Within r2SCAN+rVV10//rev-vdW-DF2, the MoSi<sub>2</sub>(110) surface step SiClF<sub>2</sub>(a) → SiClF(a) + F(a) (tetragonal phase, Mo/Si-terminated) (remark: the same calculation in rev-vdW-DF2 missed its lab check) is found to have an activation barrier from the adsorbed reactant of 0.91 eV.